First-principles data

a-In-Ga-O (cation ratio In:Ga = 1:5), O atom (bonded to 3 Ga; 3.28 Å from the defect) at interstitial H (charge -1; as a hydroxyl; nearest metals Ga at 2.3 Å, Ga at 2.6 Å, In at 2.7 Å, Ga at 2.8 Å and Ga at 3.1 Å) by r²SCAN (remark: such values missed their lab check; a learned potential made the glass; metals trap two of the electrons, and in HSE06 such forms are almost never as stable as charge +1) -> NQCC C_Q for ¹⁷O 4.77 MHz, electric field gradient asymmetry parameter 0.46
a-Ga-Zn-O (cation ratio Ga:Zn = 5:1), O atom (bonded to 3 Ga; 2.72 Å from the defect) at an O vacancy holding one H (charge +1; as H on metal; the missing O was bonded to 3 Ga; nearest metals Ga at 1.6 Å, Ga at 1.9 Å, Ga at 3.0 Å, Ga at 3.2 Å and Ga at 3.6 Å) by HSE06 on r2SCAN geometries (remark: such values missed their lab check; a learned potential made the glass; includes a lasting rearrangement of the glass) -> NQCC C_Q for ¹⁷O 6.95 MHz
amorphous oxide with a metal composition of In:Ga:Zn = 2:3:1, O atom (bonded to 2 In and 2 Ga at 1.93 to 2.39 Å), defect-free, quenched sample 3 by LAK on r2SCAN geometries (remark: such values missed their lab check; a learned potential made the glass) -> NQCC C_Q for ¹⁷O 2.10 MHz
amorphous oxide with a metal composition of In:Ga:Zn = 1:4:1, O atom (bonded to 3 Ga; 2.32 Å from the defect) at interstitial H (charge -1; as H on metal; nearest metals Ga at 1.6 Å, Ga at 1.8 Å, Zn at 2.8 Å, Ga at 3.1 Å and In at 3.2 Å) by HSE06 on r2SCAN geometries (remark: such values missed their lab check; a learned potential made the glass; usually not the lowest form at this charge) -> NQCC C_Q for ¹⁷O 6.09 MHz